Simulation summary

With PET-OMat-S (machine-learned potential), we obtain for PtNi3 in Cmmm, orthorhombic a volume of 12.2 Å3/atom.
With PBE+D3(BJ), we obtain for VPtTe4 in P2/m (-1.5% uniaxial strain along [001]) a volume of 24.6 Å3/atom.